DFT results

When an O atom (bonded to 2 In, 1 Ga and 1 Zn; 2.27 Å from the defect) at an O vacancy with one H 2.3 Å away (charge -1; as H on metal; the missing O was bonded to 1 In, 2 Ga and 1 Zn; the metals nearest to the vacant site are Ga at 1.6 Å, In at 1.7 Å, Ga at 2.5 Å, Zn at 2.6 Å and In at 3.7 Å) in amorphous In-Ga-Zn oxide (In:Ga:Zn = 1:2:1) is calculated with LAK on r2SCAN geometries (remark: such values missed their lab check; a learned potential made the glass; metals trap two of the electrons, and in HSE06 such forms are almost never as stable as charge +1), the ¹⁷O NMR quadrupolar coupling parameter C_Q is -3.56 MHz. When the reaction O-H* + O-SiF3* → (O)2SiF2* + HF (later ligand exchange; following O-H* + SiF4 → O-SiF3* + HF; the grafted Si is bonded to one O of the surface) on amorphous SiO$_2$ surface with an OH density of 4.1 nm⁻² (surface supercell of 1.45 nm²) is calculated with transition-state theory on RPBE//r2SCAN+rVV10 (remark: r2SCAN+rVV10 missed its lab check on barriers; a higher saddle may lie on the way; one patch of a glass that a learned potential made), the log k (base 10, s⁻¹), 100 °C is -4.3, the log k (base 10, s⁻¹), 200 °C is -1.1, the log k (base 10, s⁻¹), 300 °C is 0.9 and the log k (base 10, s⁻¹), 400 °C is 2.4. When O diffusing outward at the Co(0001) surface in the ferromagnetic state (O coverage 4.2 nm⁻² (2 per cell), least strongly bound atom, lowest-energy site at depth 2.15–4.3 Å → lowest-energy subsurface site at depth ≤ 2.15 Å, others stay on the surface) is calculated with BEEF-vdW on rescaled rev-vdW-DF2 geometries (remark: not checked against measurements; a lower route may have been missed), the overall energy barrier without zero-point correction is 1.37 eV. We ran r2SCAN on HSE06 geometries on vanadium (V, which isn't a vacancy) on La's site in hexagonal La2O3 in P-3m1 (charge +1, spin 1/2, about Cs symmetry, nucleus: V with 4 O at 1.77 to 1.86 Å, part of the defect and with the most spin) (remark: not checked against measurements) and found that its vanadium-51 quadrupolar coupling C$_Q$ is 7.07 MHz. When the metathesis reaction TaH$_3$F$_2$ + BH$_3$ → TaH$_4$F + BH$_2$F in the gas phase is calculated with PW6B95-D3(BJ)//ωB97X-D3(BJ) (remark: not checked against measurements), the Δ$_r$H(298 K) is 79.6 kJ/mol. When an In atom (bonded to 6 O; 2.78 Å from the defect) at interstitial H (charge +1; as a hydroxyl; nearest metals Zn at 2.4 Å, In at 2.6 Å, In at 2.7 Å, In at 2.8 Å and Zn at 2.8 Å) in amorphous oxide of In and Zn in the atomic ratio 5:1 is calculated with r2SCAN (remark: such values missed their lab check, which had only other elements; a learned potential made the glass), the ¹¹⁵In quadrupolar coupling constant C_Q is -252 MHz and the electric-field-gradient (EFG) asymmetry η is 0.52. We ran ωB97X-D3(BJ) on SiHCl$_2$NH$_2$ + NH$_3$ → SiHCl(NH$_2$)$_2$ + HCl (gas-phase protonolysis) and found that its entropy of activation at 298 K and 1 bar (singlet pathway, from separated reactants) is -162.3 J/(mol K) and its ΔZPVE from the separated reactants to the singlet TS is 1.3 kJ/mol. We ran HSE06-D3(BJ)//r2SCAN+rVV10 on the etch step (*O)2(*SiCl)SiCl → the surface without it + SiCl2(g) (SiCl2 leaving, with its neighbour's Cl; O inserted in two of its back bonds) on Si(100)-(2×1), with one Cl on each dimer atom (1.18 nm² cell) (remark: its k-points omit Γ, so the gap may be too wide) and found that its calculated electronic band gap of the thin slab prior to the step, with surface states included is 2.06 eV, its pre-reaction highest occupied energy level of the slab with respect to vacuum is -6.56 eV and its slab LUMO energy vs. vacuum before the reaction step is -4.49 eV. We ran PBEsol on HSE06 geometries on a Hg dopant on a Zr site in m-zirconium oxide (charge -1, spin 1/2, about C1 symmetry, nucleus: Hg with 6 O at 2.12 to 2.43 Å, part of the defect, 2.2 Å from the atom with the most spin) (remark: this charge is never the stable one) and found that its site spin magnetisation (Voronoi-cell integration) is 0.197 electrons. When an O atom (bonded to 1 In and 2 Ga; 2.52 Å from the defect) at an O vacancy holding two H (charge +2; as one H on metal and a hydroxyl; the missing O was bonded to 1 In and 2 Ga; nearest metals Ga at 2.0 Å, Ga at 2.1 Å, In at 2.4 Å, In at 3.0 Å and Ga at 3.7 Å) in amorphous oxide of In and Ga in the atomic ratio 2:1 is calculated with r2SCAN (remark: such values missed their lab check; a learned potential made the glass), the ¹⁷O NMR quadrupolar coupling parameter C_Q is 5.08 MHz and the electric-field-gradient (EFG) asymmetry η is 0.05. We ran HSE06 on a defect pair of the O self-interstitial and a Ga dopant on an Al site in α-aluminium oxide (charge +1, spin 1/2, about C1 symmetry, nucleus: O with 3 Al at 1.87 to 1.99 Å and 1 Ga at 1.90 Å, 2.36 Å from the atom with the most spin) and found that its atomic p spin population ρ$_p$ (PAW sphere) is 0.027 electrons. We ran r2SCAN on ruthenium at the coincidence interface of rhodium (111) with silicon-terminated 3C-SiC(111) (1 solute per 0.75 nm², 4:3 surface unit cell match, twist angle 30°, SiC strain 0.7% and 0.7%) (remark: this method missed its lab check; an idealized interface, with no sites tried inside the SiC; the conductor would break within itself first) and found that its Rice-Wang change in work of separation per solute atom, solute on the Rh fracture surface (negative if embrittling) is -0.10 eV and its ΔW$_{sep}$ per unit area, solute staying with the Rh slab on separation is -0.02 J/m^2. When substitutional Sc on the Ni site 3.8 Å below the Ni-terminated δ-Ni$_2$Si(100) surface (indexed with b < a < c) is calculated with rev-vdW-DF2 (remark: a whole plane shifted sideways, so it may depend on the slab's size), the signed vertical distance of Sc above the clean slab's top atoms is -3.40 Å, the Sc offset from the lattice site is 0.38 Å, the nearest-neighbor Sc–Si distance is 2.54 Å, the nearest-neighbor Sc–Ni distance is 2.57 Å, the q$_{Bader}$(Sc) is 1.33 e and the largest host-lattice atomic displacement u$_{max}$ is 0.56 Å. We ran rev-vdW-DF2 with HSE06 band edges on a Ru dopant on an Al site in Al$_7$BN$_8$ in Cm (ordered alloy, 4-fold N-coordinated 4b site, mean host bond length 1.90 Å, pure-element chemical potentials) (remark: not checked against measurements) and found that its formation energy for E$_F$ in the middle of the band gap is 6.15 eV and its ground-state defect charge for E$_F$ − E$_V$ = E$_g$/2 is 0.00 e. We ran r2SCAN on r2SCAN+rVV10 geometries on a surface Y atom (bonded to 5 O, and to Cl of the adsorbate; 1.1 Å below the adsorbate-free surface's top heavy atom; Y-O 2.17 to 2.31 Å, Y-adsorbate Cl 2.74 Å; one of 4 alike) beside reacted HfCl4 (split into Cl3Hf (on O and Y) and Cl (on Y)) on bare (111) surface of cubic bixbyite Y$_2$O$_3$ (coverage 0.52 × 10¹⁴ cm⁻²) (remark: other products may be lower) and found that its ground-state partial charge on Y from Bader analysis is 2.16 e, its Bader charge on core-ionised Y, counting the hole's positive charge is 2.48 e and its full span of initial-state Y 3d5/2 XPS shifts within the set of like atoms (highest − lowest) is 0.36 eV. We ran B3LYP-D4/C-PCM on the aqueous cleavage of the Ge-Si bond of GeH2(OH)-SiH3 (a cluster model of SiGe) by HF with H3O⁺ (3 further explicit waters, etchant at 1 mol/L, its parts already together, direct path with no adduct) (remark: this method missed its lab check; ωB97M-V's barriers for Ge and SiGe are far above those from measured etch rates) and found that its increase in Gibbs energy at 25 °C across the pair of points setting the barrier in ωB97M-V is 177.2 kJ/mol.